{"formula": "corundum (Al2O3)", "case": "vacancy-Hf pair (V_O–Hf_Al)", "xc": "DFT (r2SCAN)", "binding energy (positive if they attract) (Hf_Al(+1) + v_O(+2) → Hf_Al–v_O(+3)) [eV]": -1.06, "binding energy (positive if they attract) (Hf_Al(+1) + v_O(+1) → Hf_Al–v_O(+2)) [eV]": -0.15, "binding energy (positive if they attract) (Hf_Al(+1) + v_O(0) → Hf_Al–v_O(+1)) [eV]": 0.58, "binding energy (positive if they attract) (Hf_Al(0) + v_O(0) → Hf_Al–v_O(0)) [eV]": 1.90, "binding energy (positive if they attract) (Hf_Al(-1) + v_O(0) → Hf_Al–v_O(-1)) [eV]": 2.88, "binding energy (positive if they attract) (Hf_Al(-1) + v_O(-1) → Hf_Al–v_O(-2)) [eV]": 3.36}